Computed values

formula & symmetry & case & theory & D(E) averaged from about 0.4 eV below to about 0.4 eV above EF [states/eV per atom] \\
\hline
Sc3RuPt2 & P4/mmm & neutral Ru antisite on the Pt site (RuPt), 24-atom supercell & r2SCAN & 0.368 \\